SnGe₃S₂Se₆ in Pm was studied in rVV10 (remark: without LO-TO splitting), where its ω_max(Γ) equals 289 1/cm.
Y2Ni2Te in P-6m2 (+2% biaxial strain in the (0001) plane, other dimensions held) was studied in r2SCAN meta-GGA (remark: without LO-TO splitting), where its ω_max(Γ) equals 209 1/cm.
LaAt₃ in Cmcm was studied in rev-vdW-DF2 (remark: without LO-TO splitting), where its ω_max(Γ) equals 133 1/cm.
RbK₃S₂ in P-4m2 (pressure: 0.5 GPa) was studied in r2SCAN meta-GGA (remark: without LO-TO splitting), where its ω_max(Γ) equals 193 1/cm.
Within r2SCAN meta-GGA, Cd4ZnSe2Te3 in R3m (remark: without LO-TO splitting) is found to have an ω_max(Γ) of 195 1/cm.
InGa4Sb3As2 in R3m was studied in DFT (PBEsol) (remark: without LO-TO splitting), where its ω_max(Γ) equals 245 1/cm.
CdZn3SeTe3 in Amm2 (+0.5% biaxial strain in the (010) plane) was studied in r2SCAN meta-GGA (remark: without LO-TO splitting), where its ω_max(Γ) equals 191 1/cm.
Within rev-vdW-DF2, IrS₂ in P4₂/mnm (remark: without LO-TO splitting) is found to have an ω_max(Γ) of 477 1/cm.
Within DFT (PBEsol), Sr₂F₂ClBr in P4mm (remark: without LO-TO splitting) is found to have an ω_max(Γ) of 300 1/cm.
GaV₃C₂ in P6₃/mmc was studied in PET-OMAD-S (machine-learned potential) (remark: without LO-TO splitting), where its ω_max(Γ) equals 671 1/cm.
Ni4SnSiO8 in F-43m (at 8 GPa) was studied in SevenNet-l3i5 (machine-learned potential) (remark: without LO-TO splitting), where its ω_max(Γ) equals 816 1/cm.
Within DFT (PBEsol), W₂VCN₂ in C2 (pressure: 5 GPa) (remark: without LO-TO splitting) is found to have an ω_max(Γ) of 746 1/cm.
Al₃BP₄ in Pmm2 was studied in DFT (PBEsol) (remark: without LO-TO splitting), where its ω_max(Γ) equals 645 1/cm.
Within DFT-LDA, tetrarooseveltite (BiAsO₄) (remark: without LO-TO splitting) is found to have an ω_max(Γ) of 796 1/cm.
Within DFT (PBEsol), Ge6SSe4Te in P3m1 (remark: without LO-TO splitting) is found to have an ω_max(Γ) of 237 1/cm.
rutile TaO₂ was studied in HSE06 hybrid DFT (remark: without LO-TO splitting), where its ω_max(Γ) equals 706 1/cm.
Within DFT (PBEsol), CuAg₂SiS₄ in I-4 (remark: without LO-TO splitting) is found to have an ω_max(Γ) of 482 1/cm.
B₅Bi₂As₂Sb in R3m ((0001) biaxial strain, ε = -1%) was studied in MACE-MPA-0 (machine-learned potential) (remark: without LO-TO splitting), where its ω_max(Γ) equals 517 1/cm.
MgAgInAl in Cm was studied in DFT (PBEsol) (remark: without LO-TO splitting), where its ω_max(Γ) equals 258 1/cm.
InPtF₆ in C2/m was studied in rVV10 (remark: without LO-TO splitting), where its ω_max(Γ) equals 496 1/cm.
Sn2Ge5Si in P3m1 was studied in GFN1-xTB (tight binding) (remark: without LO-TO splitting), where its ω_max(Γ) equals 372 1/cm.
Within r2SCAN meta-GGA, Al₃CoRu₂ in Cmmm (remark: without LO-TO splitting) is found to have an ω_max(Γ) of 390 1/cm.
Within r2SCAN+D3(BJ), Al₂Mg₂Te₄Se in P-3m1 (+1% axial strain along [1-100] at fixed cross-section) (remark: without LO-TO splitting) is found to have an ω_max(Γ) of 415 1/cm.
AlScN₂ in P3m1 was studied in DFT (PBEsol) (remark: without LO-TO splitting), where its ω_max(Γ) equals 745 1/cm.
SrRh3Ga2 in P6/mmm was studied in HSE06 hybrid DFT (remark: without LO-TO splitting), where its ω_max(Γ) equals 277 1/cm.
Within PET-OMat-S (machine-learned potential), In6P2AsSb3 in P3m1 (remark: without LO-TO splitting) is found to have an ω_max(Γ) of 286 1/cm.
Within SOGGA, PbGe₈Si₃ in P3m1 (remark: without LO-TO splitting) is found to have an ω_max(Γ) of 382 1/cm.
Within optB88-vdW, Pb2SnGeP4 in I-4 (remark: without LO-TO splitting) is found to have an ω_max(Γ) of 326 1/cm.
ZrFeRhGa in F-43m (at 6 GPa) was studied in HSE06 hybrid DFT (remark: without LO-TO splitting), where its ω_max(Γ) equals 264 1/cm.
In₂ScYN₄ in P4/mmm ((001) biaxial strain, ε = +1.2%) was studied in r2SCAN meta-GGA (remark: without LO-TO splitting), where its ω_max(Γ) equals 523 1/cm.
Ti3InN in Pm-3m was studied in DFT-LDA (remark: without LO-TO splitting), where its ω_max(Γ) equals 625 1/cm.
Cu3AsSe3S in R3m (at 4 GPa) was studied in PET-MAD-S 1.6 (machine-learned potential) (remark: without LO-TO splitting), where its ω_max(Γ) equals 321 1/cm.